Simulation summary

* breaking of the Si-N bond by HF2⁻(aq) in SiN_x modeled as the cluster SiF3-N(SiH3)2, no further explicit solvent waters, etchant at 1 M, associative pathway: LC-ωPBE-D3(BJ)/SMD//B3LYP-D4 (remark: this method missed its lab check; no saddle was found, so a constrained structure stands in for it; in ωB97M-V/SMD it lies below a neighboring minimum, so is no barrier from that side; with so few waters the separated reactants lie too high, so the etchant seems too reactive) ΔG of TS1 for Si-F bond formation at 25 °C with respect to the separate reactants 29.8 kJ/mol
* the aqueous oxidation of the Ge-Ge bond of Ge(GeH3)(OH)2-GeH3 (a cluster model of germanium) by H2SO5, 3 further explicit waters, etchant at 1 mol/L, its parts already together, multistep oxidation: r²SCAN-D4/SMD//B3LYP-D4 (remark: this method missed its lab check; no saddle was found, so a constrained structure stands in for it) activation free energy ΔG‡ from the isolated reactants to TS1 at 25 °C (H transfer with formation of the Ge-O bond) 57.2 kJ/mol
* the aqueous cleavage of the Si-Si bond of Si(OH)3-SiH(SiH3)2 (a cluster model of silicon) by water, 3 further explicit waters, in pure water, associative path: ωB97M-V/SMD//B3LYP-D4 (remark: this method missed its lab check; in ωB97M-V/SMD it lies below a neighboring minimum, so is no barrier from that side) ΔG of TS1 for Si-O bond formation at 25 °C with respect to the separate reactants 51.2 kJ/mol, Gibbs energy ΔG of transition state 3 (hydrogen transfer step) with respect to infinitely separated reactants at 25 °C 44.0 kJ/mol
* SiF3-N(SiH3)2 + HF reaction in water (Si–N bond breaking, silicon nitride cluster model), 4 additional explicit water molecules, 1 M etchant, associative mechanism: ωB97M-V/SMD//B3LYP-D4 (remark: this method missed its lab check; in ωB97M-V/SMD it lies below a neighboring minimum, so is no barrier from that side) activation free energy ΔG‡ from the isolated reactants to TS1 at 25 °C (H transfer with formation of the Si-F bond) 30.5 kJ/mol
* the aqueous oxidation of the Si-Si bond of SiH3-SiH3 (a cluster model of silicon) by H2O2, 4 further explicit waters, etchant at 1 mol/L, multistep oxidation: LC-ωPBE-D3(BJ)/SMD//B3LYP-D4 (remark: this method missed its lab check; in ωB97M-V/SMD it lies below a neighboring minimum, so is no barrier from that side) free energy of activation from the separated reactants to the first transition state at 25 °C (Si–O bond formation with 2 hydrogen transfers) 87.7 kJ/mol
* rupture of the Si–N linkage of Si(NH2)F2–NHSiH3 (a molecular model of silicon nitride) by H3PO4 and H3O⁺ acting together in water, associative route in 1 M pre-associated etchant with 3 extra explicit solvent waters: ωB97M-V/SMD//B3LYP-D4 (remark: this method missed its lab check; the vibrations don't confirm a saddle) ΔG of TS1 for Si-O bond formation at 25 °C with respect to the separate reactants 27.0 kJ/mol
* wet-etch step in which HF in water breaks the Zr-O bond of the ZrO2 cluster model ZrF3-OZr(OH)3, 3 additional explicit waters, etchant concentration 1 mol/L, via initial coordination of the entering group to the metal: ωB97M-V/C-PCM//B3LYP-D4 (remark: this method missed its lab check; includes the metal's uptake of water; the metal may hold too few waters; forms with a further bridge, which can be much lower, were left out) activation free energy ΔG‡ from the isolated reactants to TS1 at 25 °C (H transfer with formation of the Zr-F bond) -114.6 kJ/mol, ΔG of the first intermediate (bond unbroken, new non-aqua ligand on the metal) vs. separated reactants at 25 °C -187.2 kJ/mol, free energy at 25 °C of the second activated complex (2 hydrogen transfers) relative to the sum of the individual reactant free energies -99.5 kJ/mol, ΔG(IM2) relative to isolated reactants (bond unbroken, new metal-bound group other than H₂O, T = 25 °C) -193.5 kJ/mol, ΔG(separated reactants → Zr-O cleavage TS3) at 25 °C -129.5 kJ/mol
* the aqueous oxidation of the Si-Si bond of SiHF2-SiH3 (a cluster model of silicon) by H2SO5, 3 further explicit waters, etchant at 1 mol/L, its parts already together, multistep oxidation: LC-ωPBE-D3(BJ)/SMD//B3LYP-D4 (remark: this method missed its lab check; in ωB97M-V/SMD it lies below a neighboring minimum, so is no barrier from that side) activation free energy ΔG‡ from the isolated reactants to TS1 at 25 °C (H transfer with formation of the Si-O bond) 43.2 kJ/mol
* aqueous cleavage of the Si-Si bond of SiF3-SiH2CH3 (a cluster model of carbon-doped silicon) by F⁻, 3 additional explicit water molecules, 1 M etchant, associative mechanism: r²SCAN-D4/SMD//B3LYP-D4 (remark: this method missed its lab check; no saddle was found, so a constrained structure stands in for it) ΔG of TS1 for Si-F bond formation at 25 °C with respect to the separate reactants 28.1 kJ/mol
* wet-etch step in which HCl in water breaks the Sc-N bond of the ScN cluster model Sc(OH)2(H2O)-NHSc(OH)2(H2O), explicit solvation by 3 extra waters, 1 molar etchant in preassociated form, bond from metal to entering group formed first: ωB97M-V/SMD//B3LYP-D4 (remark: this method missed its lab check; includes the metal's uptake of water; the metal may hold too few waters; forms with a further bridge, which can be much lower, were left out) ΔG of TS1 for Sc-Cl bond formation at 25 °C with respect to the separate reactants -95.6 kJ/mol, free energy of the product complex with respect to the isolated reactants at 25 °C -186.8 kJ/mol
* the aqueous cleavage of the Si-Br bond of Si(SiH3)3-Br (a cluster model of silicon after a halogen's etch) by F⁻, 2 further explicit waters, etchant at 1 mol/L, associative path: PBE0-D3(BJ)/SMD//B3LYP-D4 (remark: this method missed its lab check; no saddle was found, so a constrained structure stands in for it; in ωB97M-V/SMD it lies below a neighboring minimum, so is no barrier from that side) ΔG of TS1 for Si-F bond formation at 25 °C with respect to the separate reactants 28.9 kJ/mol
* the aqueous cleavage of the Si-O bond of Si(OSi(OH)3)(OH)2-OSi(OH)3 (a cluster model of SiO2) by water (helped by H3PO4), 3 further explicit waters, etchant at 1 mol/L, associative path: r²SCAN-D4/SMD//B3LYP-D4 (remark: this method missed its lab check; in ωB97M-V/SMD it lies below a neighboring minimum, so is no barrier from that side) ΔG of TS1 for Si-O bond formation at 25 °C with respect to the separate reactants 47.0 kJ/mol
* the aqueous cleavage of the Si-O bond of Si(OSiH3)(OH)2-OSiH3 (a cluster model of SiO2) by acid hydrolysis with H3O⁺, 1 further explicit water, etchant at 1 mol/L, associative path: ωB97M-V/C-PCM//B3LYP-D4 (remark: this method missed its lab check; in ωB97M-V/SMD it lies below a neighboring minimum, so is no barrier from that side; with so few waters the separated reactants lie too high, so the etchant seems too reactive) activation free energy ΔG‡ from the isolated reactants to TS1 at 25 °C (H transfer with formation of the Si-O bond) 71.8 kJ/mol
* the aqueous oxidation of the Ge-Si bond of Ge(SiH3)(OH)2-SiH3 (a cluster model of SiGe) by HO2⁻, 2 further explicit waters, etchant at 1 mol/L, multistep oxidation: r²SCAN-D4/SMD//B3LYP-D4 (remark: this method missed its lab check) ΔG of TS1 for Si-O bond formation at 25 °C with respect to the separate reactants 17.6 kJ/mol, G_rel of the first intermediate (uncleaved bond) at 25 °C, referenced to the free reactants -1.6 kJ/mol, Gibbs free energy of TS2 (Ge–Si bond cleavage) relative to the separated reactants at 25 °C 10.1 kJ/mol, ΔG(separated reactants → intermediate 2) at 25 °C (bond cleavage with no replacement) -8.5 kJ/mol, ΔG_TS3 (relative to separated reactants, Ge-O formation, O-O cleavage, T = 25 °C) 0.3 kJ/mol
* Si–Si bond rupture in aqueous medium with HF2⁻ as the etching species (silicon represented by the cluster Si(SiH3)F2–SiH3), 4 additional explicit water molecules, 1 M etchant, associative mechanism: LC-ωPBE-D3(BJ)/SMD//B3LYP-D4 (remark: this method missed its lab check; no saddle was found, so a constrained structure stands in for it) ΔG of TS1 for Si-F bond formation at 25 °C with respect to the separate reactants 35.6 kJ/mol
* the aqueous cleavage of the Si-Si bond of SiH(SiH3)F-SiH3 (a cluster model of silicon) by OH⁻, 3 further explicit waters, etchant at 1 mol/L, associative path: DLPNO-CCSD(T)/CBS//B3LYP-D4 plus ωB97M-V/SMD solvation (remark: this method missed its lab check) free energy of activation from the separated reactants to the first transition state at 25 °C (Si–O bond formation with 2 hydrogen transfers) 39.2 kJ/mol